DFT results

With r2SCAN+rVV10, we obtain for Mg5Te4Se in P3m1 a G-modulus of 13 GPa and a modulus of elasticity in tension of 36 GPa.
With r2SCAN meta-GGA, we obtain for Pd6Ag3Ge in P21/m a G-modulus of 38 GPa and a modulus of elasticity in tension of 104 GPa.
With r2SCAN meta-GGA, we obtain for tetragonal Ga2AsS in P4/mmm a G-modulus of 54 GPa and a modulus of elasticity in tension of 135 GPa.
Calculations on half-Heusler ScRhTe with r2SCAN+rVV10 yield a G-modulus of 53 GPa and a modulus of elasticity in tension of 140 GPa.
With r2SCAN meta-GGA, we obtain for tetragonal LiScO2 in I41/amd a G-modulus of 87 GPa and a modulus of elasticity in tension of 214 GPa.
Calculations on BaMg3Ga2 in C2/m with r2SCAN meta-GGA yield a G-modulus of 24 GPa and a modulus of elasticity in tension of 61 GPa.
Calculations on Co2TiSn in P4/mmm with r2SCAN meta-GGA yield a G-modulus of 71 GPa and a modulus of elasticity in tension of 184 GPa.
Calculations on rhombohedral Ti8Sb in R-3 with r2SCAN meta-GGA yield a G-modulus of 51 GPa and a modulus of elasticity in tension of 132 GPa.